Compound	Symmetry	System	Theory	Remark	Result
O-covered Al(111) at a coverage of 7.3 O atoms/nm², starting from the clean surface	-	0.83 nm^2 surface supercell	rev-vdW-DF2//r2SCAN+rVV10	r2SCAN+rVV10 missed its lab check on level shifts	φ 4.39 eV; work function change upon surface modification 0.15 eV
Mn in place of W at the WSi2(110) (tetragonal) / TiN(111) (Ti-terminated) coincidence interface	-	solute replacing the most open W atom, one per 0.71 nm², 4:9 surface-cell coincidence, 0.2° rotation, strain on TiN 1.2% and 0.4%	DFT-r2SCAN	not checked against measurements; an idealized interface, with no sites tried inside the TiN	E_seg relative to a substitutional site in bulk WSi2 (negative if bound) -0.86 eV
dicobalt hexacarbonyl tert-butylacetylene adsorbed on hydroxylated α-Al2O3(0001), with 15.3 bridging OH per nm²	-	not dissociated, surface concentration 0.73E14 cm-2	ωB97M-V//r2SCAN+rVV10	not checked against measurements	E_ads (negative for stable adsorption) -1.09 eV
Mo(110) with 8.0 F/nm² on the terrace	-	etch step *MoOF2 + *F → MoOF3(g) (the Mo is an adatom, and takes F from the terrace), 1.12 nm^2 surface supercell	rev-vdW-DF2//r2SCAN+rVV10	not checked against measurements; a structure isn't fully relaxed	activation barrier relative to the initial state 0.50 eV; energy barrier of the back reaction from the adsorbed products 0.20 eV
wurtzite GaN with Zn on 16.7% of the cation sites and Ti on 16.7% of the cation sites	-	(0001) film at -2% biaxial strain, one quasi-random Ga32Zn8Ti8N48 cell	DFT-PBEsol	not checked against measurements	basal-plane static dielectric constant at fixed strain 11.69; ε33^S (static) 13.41
clean iridium (111) surface	-	H2 adsorbed, simulation cell cross-section 1.02 nm²	transition-state theory on rev-vdW-DF2//r2SCAN+rVV10	this method missed its lab check on desorption	log10(k_des/s⁻¹) for molecular desorption at 150 °C 11.6; log10(k_des/s⁻¹) for molecular desorption at 250 °C 11.5; log10(k_des/s⁻¹) for molecular desorption at 350 °C 11.4; log10(k_des/s⁻¹) for molecular desorption at 450 °C 11.3
CH substituting for S in freestanding monolayer 2H-WS2	-	-	rev-vdW-DF2	-	ground-state charge for electron chemical potential at midgap -1 e
solid In(dmap)2Cl	-	molecular crystal, SG P-1, 2 f.u./primitive cell, hypothetical packing modeled on the Ga analog	rev-vdW-DF2	this method missed its lab check on differences between like compounds; this functional's sublimation energies depend on the pseudopotentials	magnitude of the static lattice energy (vibrations neglected) 113.9 kJ mol⁻¹; molar enthalpy of sublimation at T = 298 K, taken as the electronic sublimation energy minus 2RT 108.9 kJ mol⁻¹; crystal dissociation energy into unrelaxed monomers 117.9 kJ mol⁻¹; ΔE_intra (crystal conformation → relaxed gas-phase conformation) -4.0 kJ mol⁻¹
product complex of the gas-phase reaction RuCp2 + Si(CH3)(OSiH3)3 → Ru(CH3)Cp + Si(OSiH3)3(cyclo[CHCHCHCHCH])	-	singlet; second reactant: a molecular model of a methyl; surface modeled: a low-k organosilicate	ωB97X-D3(BJ)	-	Si–C separation for the bond created by the reaction 1.86 Å; Mayer bond order of the Si–C bond formed in the reaction 1.07
wurtzite AlN with Gd on 8.33% of the cation sites	-	stress-free, one quasi-random Al44Gd4N48 cell, lowest unconstrained path found for polarization reversal in 48 formula units	r2SCAN+rVV10	not checked against measurements	polarisation switching barrier 71.6 meV per formula unit
SiH2Cl2 on pristine freestanding graphene	-	not dissociated, surface concentration 0.77E14 cm-2	r2SCAN+rVV10	-	adsorption-induced deformation energy of the surface 0.00 eV; E_def(adsorbate) 0.00 eV; interaction energy between the deformed adsorbate and the deformed surface -0.33 eV; nonlocal dispersion contribution to the adsorption energy -0.21 eV; change in zero-point energy upon adsorption 0.01 eV; highest-frequency harmonic mode of the adsorbate 2279 cm⁻¹
InGaZnO4 in a low-density amorphous state at 5.24 g/cm³	-	O atom (neighbours Ga at 1.89 Å (which has 4 O), Zn at 1.94 Å (4 O), In at 2.17 Å (5 O), Zn at 2.21 Å (4 O)), defect-free quenched configuration #1, spectral broadening 1 eV, measured ZnO peak used as the energy calibration standard	LAK with a full core hole on r2SCAN geometries	such values missed their lab check; a learned potential made the glass	onset energy of the oxygen K-edge NEXAFS spectrum at the 0.25 Mb level 532.36 eV; O K-edge XAS centroid (528–548 eV) 538.09 eV; E_peak of the O K-edge absorption (single peak) 536.0 eV
hydrogenated amorphous silicon, with 10% H (modelled as H12Si108)	-	one H2O molecule, at one cell's bottleneck, in a ring of 16 Si atoms, centred 1.42 Å from the nearest atom of the undisturbed glass, closest contact H to H 1.39 Å	r2SCAN on r2SCAN+rVV10 geometries	not checked against measurements; a learned potential made the glass; for the intact gas, which may also react with the glass; one of the path's saddles is unconfirmed, so the barrier may be too low	permeation activation energy EP (maximum along the most favorable pathway through the glass, measured from the free gas) 1.19 eV; migration barrier from the lowest-energy site to the highest saddle point on the most favorable path through the glass 1.31 eV
gas-phase dissociative electron attachment e⁻ + Mo(EtCp)H2 → Mo(EtCp)H + H⁻	-	-	r2SCAN-D4//ωB97X-D3(BJ)	not checked against measurements; a ground state's spin is unsure	thermodynamic energy threshold E_thr at 0 K 2.17 eV
FeB-type YNi	Pnma	r2SCAN structure, axes b < c < a	HSE06 + Boltzmann transport with a constant mean free path	not checked against measurements	transverse orbital magnetoresistance ratio averaged over three axes for field times mean free path of 100 T nm 1.0 %; transverse orbital magnetoresistance ratio averaged over three axes for field times mean free path of 1000 T nm 35 %; orbital LMR at B × MFP = 100 T nm (mean of three axes) 0.68 %; orbital LMR at B × MFP = 1000 T nm (mean of three axes) 20 %
C3≡Si• dangling bond near the SiO2/4H-SiC(11-20) interface	-	0.8 Å into the 4H-SiC from interface 2, total charge +1, reaction: Si-H + H in a bond of the channel → bare Si + H2	HISS + transition-state theory with a kT/h prefactor	one path at one site in one model; an end point may not be fully relaxed; a higher saddle may be missing; more than one step, with one saddle converged; the same calculation in HSE06 missed its lab check	decadic logarithm of the ZPVE-corrected rate constant of the reverse reaction in s⁻¹ at 125 °C -2.3; decadic logarithm of the ZPVE-corrected rate constant of the reverse reaction in s⁻¹ at 400 °C 4.2
oxygen vacancy in an O-excess (5.6 nm⁻²) stack of monoclinic HfO2(010) between Mo(110) electrodes	-	N = 9.4×10¹³ cm⁻², m-HfO2 site coordinated to 4 Hf, 4.3 Å from the electrode's outermost plane at interface 2	LAK	one site in one model; only metastable here; only its sign was checked against measurements	electron Schottky barrier shift (positive if the effective work function rises) 0.00 eV
the gas-phase dissociative electron attachment e⁻ + AcOEt → OAc + C2H5⁻	-	parent molecule: ethyl acetate	B2GP-PLYP-D3(BJ)//ωB97X-D3(BJ)	not checked against measurements	thermodynamic energy threshold E_thr at 0 K 4.01 eV
reaction Al(CH3CH(CH2)CH3)2(CH3CH(CH3)O)* → Al(CH3CH(CH2)CH3)(CH3CH(CH3)O)* + CH3CH(CH2)CH3* on Al-terminated γ-TiAl(110)	-	-	optB88-vdW//rev-vdW-DF2	the same calculation in rev-vdW-DF2 missed its lab check	reaction barrier measured from the adsorbed reactant 0.09 eV; Ea,app (from the gas-phase reactant) -2.07 eV
HfO2 (polar orthorhombic Pca2₁) doped with Ni on 9.38% of the cation sublattice and charge-balanced by vacancies on 4.69% of O sites	-	zero stress, one Hf29Ni3O61 special quasirandom structure (SQS)	DFT-HSE06	not checked against measurements	one third of the trace of the optical dielectric tensor 4.34
Ta solute atom at the [1-10]-axis Σ11 symmetric tilt CSL boundary on the (113) plane of fcc Cu	-	0.85 nm² per solute atom	DFT-PBEsol	the same calculation in r2SCAN missed its lab check	solute binding energy at the most stable site relative to a substitutional site in bulk Cu, negative if bound -0.30 eV
amorphous GaZnO_x (Ga/Zn = 1/1)	-	Zn atom (neighbours O at 1.93, 1.94 and 1.97 Å; nearest metal Ga at 3.09 Å; 1.9 Å from the defect) at an O vacancy (charge +1; the missing O was bonded to 2 Ga and 1 Zn; nearest metals Ga at 1.9 Å, Zn at 1.9 Å, Ga at 2.5 Å, Zn at 3.0 Å and Ga at 3.4 Å)	LAK on r2SCAN geometries	a learned potential made the glass; this form is never the stable one in HSE06	s-projected atomic spin population (PAW sphere) 0.021 electrons; p-orbital spin population in the atom's PAW sphere 0.034 electrons; d spin density integrated over the atom's PAW sphere 0.013 electrons
C14 Laves phase Au2K	P63/mmc, #194	r2SCAN-relaxed structure	r2SCAN + Boltzmann transport with a constant relaxation time	this method missed its lab check on Hall coefficients for a constant mean free path	normal Hall coefficient at 295 K (low field along a, negative for n-type conduction) -1.24 ×10⁻¹⁰ m³/C; low-field ordinary Hall coefficient RH at 295 K for B ∥ c -2.69 ×10⁻¹⁰ m³/C; directional mean of the ordinary Hall coefficient for ωcτ ≪ 1 at 295 K (RH < 0 for electrons) -1.72 ×10⁻¹⁰ m³/C
amorphous In-Ga-Zn-O (In:Ga:Zn = 4:2:3)	-	O atom (neighbours Ga at 1.87 Å (which has 4 O), In at 2.13 Å (4 O), In at 2.16 Å (5 O); 2.76 Å from the defect) at an O vacancy (charge 0; the missing O was bonded to 1 In, 1 Ga and 2 Zn; nearest metals Ga at 1.7 Å, Zn at 1.9 Å, Zn at 2.0 Å, In at 2.9 Å and Ga at 3.2 Å)	LAK ΔSCF on r2SCAN geometries	not checked against measurements; a learned potential made the glass	O 1s BE shift vs. mean O BE of the defect-free film -0.12 eV